formula & symmetry & system & theory & remark & result & experiment \\
\hline
orthorhombic AgTlSe & Pnma & - & r2SCAN meta-GGA & - & computed minimum direct band gap 0.921 eV & - \\
CrFe4 & C2/m & (100) surface, 11.4 Å film & DFT (PBEsol) & - & mean nearest-neighbour distance 2.360 angstrom; slab thickness between the outermost nuclei 10.10 angstrom; shortest interatomic contact 2.282 angstrom & - \\
orthorhombic CsSrBr$_3$ (100) surface & Pnma & 4.2 Å film & PET-OMAD-S (machine-learned potential) & - & surface energy σ 0.22 J m⁻² & - \\
trigonal ordered Ge$_{1.5}$Si$_{1.5}$C & P3m1 & neutral C vacancy (V$_{\mathrm{C}}$) (next to 1 Ge and 3 Si), 32-atom cell & DFT (PBEsol) & - & average outward displacement of the defect's nearest neighbors -0.273 angstrom; largest displacement magnitude among host-lattice atoms 1.464 angstrom & - \\
WSTe & Cm & sheet, 2 layers & r²SCAN+rVV10 & doubtful & ionization energy 4.44 eV & - \\
zinc-blende AlAs & F-43m & (110) surface, 6.0 Å film & HSEsol & - & computed minimum direct band gap 1.191 eV & bulk AlAs (F-43m): smallest direct gap = 3.02 eV (300 K) \\
anatase HfO2 & I41/amd & (100) surface, 8.0 Å film & r2SCAN meta-GGA & - & conduction band minimum below the vacuum level 2.21 eV & HfO2 (phase not stated): electron affinity = 2.7 eV \\
Nb$_2$AlC MAX phase & - & - & RPBE & - & density of states N(E) averaged over approximately E$_F$ ± 0.4 eV 0.370 states/eV per atom & - \\
BiSb$_3$Se$_2$Te$_4$ & - & two-dimensional structure & TPSS & doubtful & hole effective mass (harmonic mean over directions) 1.011 mₑ & - \\
monoclinic MgSb$_2$ (100) surface & P2$_1$/m & 9.1 Å film & DFT (PBEsol) & - & work function 4.38 eV & - \\
trigonal InAl$_2$N$_3$ (11-20) surface & P3m1 & 6.5 Å film & DFT (PBE) & - & conduction band minimum below the vacuum level 4.11 eV & - \\
hexagonal HfWN$_2$ & P-6m2 & - & DFT-LDA & - & bulk modulus 339 GPa & - \\
LuScAu2Sn2 & P-4m2 & - & PET-OMAD-S (machine-learned potential) & - & frequency of the highest optical mode at Γ in the computed cell 212.8 cm-1; energy of mixing ΔE$_{mix}$ (reference states: ScAuSn and LuAuSn, both in space group F-43m) 6.932 meV per atom & - \\
rhombohedral Li$_2$TaNbO$_6$ & R3 & neutral O vacancy (V$_{\mathrm{O}}$) (site 1 of 2), 40-atom cell & HSE06@PBE & - & computed maximum gap around the Fermi energy 4.115 eV; computed energy gap between occupied and unoccupied states 1.070 eV & - \\
rhombohedral Al$_5$N$_2$PAs$_2$ & R3m & neutral Al vacancy (V$_{\mathrm{Al}}$) (site 5 of 5), 30-atom cell & DFT (PBE) & - & average outward displacement of the defect's nearest neighbors -0.316 angstrom; largest displacement magnitude among host-lattice atoms 0.337 angstrom & - \\
P-AuBr & - & two-dimensional structure, 3 layers & MS2 & - & ionization energy 5.26 eV & - \\
rhombohedral GaAlAsSb (11-20) surface & R3m & 6.3 Å film & DFT (PBE) & - & conduction band minimum below the vacuum level 4.79 eV & - \\
WMo2S6 & Cm & sheet, 1 layer & DFT-LDA & - & electron effective mass m* 0.43 mₑ & - \\
triclinic PdPtSe$_2$S$_2$ & P-1 & - & vdW-DF-cx & - & computed energy band gap 0.29 eV & - \\
monoclinic In$_3$AlSb$_2$As$_2$ & C2 & - & r2SCAN meta-GGA & - & unit cell dimension a 13.84 angstrom; cell parameter along the b axis 6.236 angstrom; unit-cell parameter c 6.228 angstrom; lattice angle β of the conventional cell 116.3 deg & - \\
triclinic AgSiF6 & P-1, triclinic & two-dimensional crystal, 2-layer & PBE+D3 & - & work function 8.65 eV & - \\
Mo4S4SeTe3 & P3m1 & neutral Li interstitial, 36-atom cell, from the pure elements & DFT-LDA & doubtful: it includes the strain energy of another functional's geometry & formation energy -1.39 eV & - \\
orthorhombic BN & Fmm2 & two-dimensional structure, 2 layers & non-SCC DFTB+LJ (tight binding) & doubtful: it includes the strain energy of another functional's geometry & cleavage energy 0.62 J m⁻² & - \\
β-CsCrCl$_3$ (100) surface & - & 12.4 Å film & DFT (PBEsol) & not the ground state & ionization energy 3.10 eV & - \\